Computed values

- GB diffusion of Cd in fcc Cu, Σ9 (221)[1-10] symmetric tilt boundary: RPBE (remark: the same calculation in r2SCAN missed its lab check) ΔE_seg (reference: most stable solute site in bulk Cu, negative = segregation favored) -0.38 eV